Within PBEsol on HSE06 geometries, Ca on Ga's site next to Ti on Ga's site in beta-Ga2O3 (C2/m) (charge +1, spin 1/2, on the Ga site with 6 O at a mean 2.00 Å and the Ga site with 6 O at a mean 2.00 Å, about C1 symmetry, nucleus: Ca with 6 O at 2.14 to 2.30 Å, part of the defect, 2.3 Å from the atom with the most spin) (remark: the isotropic part lacks core polarization) is found to have a ⁴³Ca Fermi contact coupling of 2.21 MHz and an anisotropic ⁴³Ca hyperfine constant b (A∥ = a + 2b) of -0.18 MHz.